First-principles data

According to harmonic transition-state theory on RPBE//rev-vdW-DF2, the formation of Mo(PF3)4* and NH* from Mo(NH)(PF3)4* on the Mo/N-terminated (001) facet of β-phase Mo2N (remark: a bond is so stretched that an adsorbate may be little more than its pieces; further bonds break past the saddle) has a base-10 logarithm of the forward reaction rate constant in s⁻¹ at 200 °C of 8.9, a base-10 logarithm of the forward reaction rate constant in s⁻¹ at 300 °C of 9.7 and a base-10 logarithm of the forward reaction rate constant in s⁻¹ at 400 °C of 10.3.
According to harmonic transition-state theory on rev-vdW-DF2, surface reaction Ti(C6H6)2* → Ti(C6H6)* + C6H6* over Si-terminated C54-phase TiSi2(111) pre-covered by 13.2 H atoms per square nanometre (1.82 nm² surface supercell) (remark: this method missed its lab check on clean surfaces' barriers; the surface itself rearranges; the layer rearranges into a lower form than its reference; the layer has a lower arrangement that the search missed; counts from the reactant's rearranged layer; the search may have missed a lower arrangement of the layer; may include a further rebuilding of the surface; DFT didn't follow the whole path; the saddle is mainly another motion than the bond's breaking; may be too fast, as any rise to the separated fragments isn't counted) has a base-10 logarithm of the forward reaction rate constant in s⁻¹ at 200 °C of 4.0, a base-10 logarithm of the forward reaction rate constant in s⁻¹ at 300 °C of 5.3 and a base-10 logarithm of the forward reaction rate constant in s⁻¹ at 400 °C of 6.2.
According to harmonic transition-state theory on RPBE//rev-vdW-DF2, the elementary step Rh(CH2CHCH2)(CO)2* → Rh(CH2CCH2)(CO)2* + H* on the Cl-precovered (7.6 per nm²) Si-terminated RhSi(011) surface of MnP type, axes b < a < c (1.58 nm² surface supercell) (remark: the layer rearranges into a higher form than its reference, and a lower one may exist; the barrier may be too low, as DFT didn't follow the whole path; may be too fast, as any rise to the separated fragments isn't counted; the reactant is unbound in this method, so this means little) has a base-10 logarithm of the forward reaction rate constant in s⁻¹ at 200 °C of 8.4, a base-10 logarithm of the forward reaction rate constant in s⁻¹ at 300 °C of 9.5 and a base-10 logarithm of the forward reaction rate constant in s⁻¹ at 400 °C of 10.2.
According to harmonic transition-state theory on RPBE//rev-vdW-DF2, the reaction Hf(CH3O)(MeCp)2(CH3)(NH)* + H* → Hf(CH3O)(MeCp)2(NH)* + CH4* on Hf/N-terminated HfN(100) (remark: a much lower path may exist) has a log₁₀(k_1/s⁻¹), forward step, per site with θ = 1 for each adsorbed reactant, T = 200 °C of -12.8, a log₁₀(k_1/s⁻¹), forward step, per site with θ = 1 for each adsorbed reactant, T = 300 °C of -8.2, a log₁₀(k_1/s⁻¹), forward step, per site with θ = 1 for each adsorbed reactant, T = 400 °C of -4.9 and a log10 of the reverse rate constant in s⁻¹ at 300 °C, per site at unit coverages of -10.8.
According to harmonic transition-state theory on rev-vdW-DF2, the reaction Mo(CH2CHCH2)Cp(CO)2* → Mo(CH2CHCH2)Cp(CO)* + CO* on Mo(110) precovered with 4.6 NH per nm² (1.75 nm² surface supercell) (remark: this method missed its lab check on clean surfaces' barriers; the barrier may be too high, as the path starts above the reactants' lowest state; may be too fast, as any rise to the separated fragments isn't counted) has a base-10 logarithm of the forward reaction rate constant in s⁻¹ at 200 °C of 5.7, a base-10 logarithm of the forward reaction rate constant in s⁻¹ at 300 °C of 6.9, a base-10 logarithm of the forward reaction rate constant in s⁻¹ at 400 °C of 7.8 and a log10 of the reactive sticking probability at 300 °C, assuming no blocking by the layer of 0.0.
According to harmonic transition-state theory on RPBE//rev-vdW-DF2, the reaction Sc(cyclo[CCHCHCHCH])* → Sc* + cyclo[CCHCHCHCH]* on Sc/Si-terminated ScSi(010) (axes c < a < b) (remark: the saddle has no imaginary mode on a rigid slab; DFT didn't follow the whole path) has a base-10 logarithm of the forward reaction rate constant in s⁻¹ at 200 °C of -6.2, a base-10 logarithm of the forward reaction rate constant in s⁻¹ at 300 °C of -2.9, a base-10 logarithm of the forward reaction rate constant in s⁻¹ at 400 °C of -0.6 and a log10 of the reverse rate constant in s⁻¹ at 300 °C, per site at unit coverages of 8.4.
According to harmonic transition-state theory on r2SCAN+rVV10//rev-vdW-DF2, the reaction Ni(dmap)2* + H* → Ni(dmap)* + Hdmap* on Ni/Si-terminated NiSi(111) precovered with 2.6 H per nm² (1.54 nm² cell, Hdmap: 1-dimethylamino-2-propanol, dmap: 1-dimethylamino-2-propoxide) (remark: the same calculation in rev-vdW-DF2 missed its lab check on clean surfaces' barriers; the layer rearranges into a higher form than its reference, and a lower one may exist; the barrier may be far too high, as the path may not begin at the reactant's lowest pose; the barrier may be too low, as DFT didn't follow the whole path; may be too fast, as any rise to the separated fragments isn't counted) has a log₁₀(k_1/s⁻¹), forward step, per site with θ = 1 for each adsorbed reactant, T = 200 °C of -14.0, a log₁₀(k_1/s⁻¹), forward step, per site with θ = 1 for each adsorbed reactant, T = 300 °C of -9.2 and a log₁₀(k_1/s⁻¹), forward step, per site with θ = 1 for each adsorbed reactant, T = 400 °C of -5.9.
At the harmonic transition-state theory on RPBE//rev-vdW-DF2 level, HCl* dissociation to Cl* and H* on the Si/Ti-terminated Ti5Si3(0001) surface (remark: the program warned about an electronic state; the saddle is mainly another motion than the bond's breaking) shows a base-10 logarithm of the forward reaction rate constant in s⁻¹ at 200 °C of 12.8, a base-10 logarithm of the forward reaction rate constant in s⁻¹ at 300 °C of 12.8, a base-10 logarithm of the forward reaction rate constant in s⁻¹ at 400 °C of 12.8, a log10 of the reverse rate constant in s⁻¹ at 300 °C, per site at unit coverages of -14.9 and a log10 of the fraction of gas-phase collisions with the surface that lead to reaction at 300 °C of -1.2.